PBEsol at r2SCAN's lattice run on diamond cubic Si (space group Fd-3m, cubic), O at an interstitial site (O_i), charge 0, C2 symmetry, local vibrational mode: the 2nd highest of 2, mostly of atoms other than the defect's O finished: harmonic vibrational frequency (64-site supercell, single k-point) = 606 cm-1